{"compound": "amorphous In-Ga-Zn oxide (In:Ga:Zn = 1:4:1)", "system": "In atom (neighbours O at 2.09, 2.14, 2.15, 2.17, 2.21 and 2.27 Å; nearest metal Ga at 3.00 Å; 5.32 Å from the defect) at an O vacancy holding one H (charge 0; as H on metal; the missing O was bonded to 2 Ga and 1 Zn; nearest metals Ga at 1.8 Å, Ga at 2.0 Å, Zn at 2.1 Å, Ga at 2.9 Å and Ga at 3.6 Å)", "method": "LAK on r2SCAN geometries", "remark": "a learned potential made the glass; it may ionize in a larger cell; this form is never the stable one in HSE06", "s-orbital spin population in the atom's PAW sphere [electrons]": 0.004, "atomic p spin population (PAW sphere) [electrons]": 0.001, "on-site d spin population (PAW sphere) [electrons]": 0.001}
{"compound": "amorphous InGaZnO4 (a-InGaZnO4)", "system": "H atom (neighbours Zn at 1.65 Å (which has 3 O), Zn at 1.71 Å (3 O); nearest O at 2.92 and 3.00 Å) at an O vacancy holding one H (charge +1; as H on metal; the missing O was bonded to 1 Ga and 3 Zn; nearest metals Zn at 1.8 Å, Zn at 1.9 Å, Zn at 2.6 Å, Ga at 3.0 Å and In at 3.4 Å)", "method": "r2SCAN", "remark": "such values missed their lab check, which had only other elements; a learned potential made the glass; the sign means little, as η is near 1", "²H quadrupole coupling constant C_Q [MHz]": 0.043, "electric field gradient asymmetry parameter": 0.90}
{"compound": "β-Si3N4", "space_group": "P63/m, hexagonal", "system": "V_N-O_N pair, charge +1, spin 1/2, on the N site with 3 Si at a mean 1.73 Å and the N site with 3 Si at a mean 1.74 Å, about Cs symmetry, nucleus: Si with 3 N at 1.72 to 1.75 Å, 2.71 Å from the atom with the most spin", "method": "r2SCAN on HSE06 geometries", "remark": "this charge is never the stable one; the isotropic part lacks core polarization", "²⁹Si a_iso [MHz]": -252, "anisotropic ²⁹Si hyperfine constant b (A∥ = a + 2b) [MHz]": -18.5}
{"compound": "gaseous TeCl2⁺", "system": "doublet, cation of: tellurium dichloride", "method": "ωB97X-D3(BJ)", "stockholder (Hirshfeld) charge on Te [e]": 0.81, "Hirshfeld charge on each Cl atom [e]": 0.10, "Hirshfeld spin on Te": 0.74, "Hirshfeld ρ_s per Cl atom": 0.13}
{"compound": "single Ir adatom at a close-packed step of W(110)", "method": "RPBE", "remark": "the same calculation in r2SCAN+rVV10 missed its lab check on barriers", "energy barrier for adatom hops across the upper terrace [eV]": 0.905, "E_a for hopping along the step foot [eV]": 0.635, "downhill hopping barrier across the step, from the upper edge [eV]": 1.064, "additional step-edge barrier for hopping down, taken as descent saddle energy minus terrace saddle energy [eV]": 0.375, "activation energy for step descent via the exchange mechanism, starting at the upper edge [eV]": 1.413, "Schwoebel barrier for exchange at the step edge (descent saddle less terrace saddle) [eV]": 0.724}
{"compound": "clean TiC(100) surface", "system": "recoil ejection of C from the surface, outermost surface C, 5-fold coordinated to Ti, one run after a 9.722 eV kick straight out along the normal, lateral cell area 0.75 nm², 0 K", "method": "r2SCAN molecular dynamics", "peak retarding force on the recoiling carbon atom [eV/Å]": 5.05, "height gained by the carbon atom at the force maximum [Å]": 1.25, "emission angle with respect to the normal at the moment the carbon escapes the surface [°]": 0, "lateral kinetic energy of the C atom as it clears the surface [eV]": 0.00, "lattice kinetic energy as the departing C atom clears the slab [eV]": 0.22, "displacement of the most displaced slab atom as the carbon atom clears the surface [Å]": 0.27}
{"compound": "4H-SiC", "system": "Cu_Si, 4H polytype, charge +1, spin 1, on the hexagonal site of Si, about C1 symmetry, nucleus: C with 3 Si at 1.87 Å and 1 Cu at 2.02 Å, with the most spin, mean of 2 alike", "method": "r2SCAN on HSE06 geometries", "spin density integrated over the atom's Voronoi cell [electrons]": 0.372}
{"compound": "gas-phase ion-pair formation e⁻ + GeMe3Br → GeMe3⁺ + Br⁻ + e⁻", "method": "ωB97M-V//ωB97X-D3(BJ)", "remark": "not checked against measurements", "thermodynamic energy threshold E_thr at 0 K [eV]": 6.82}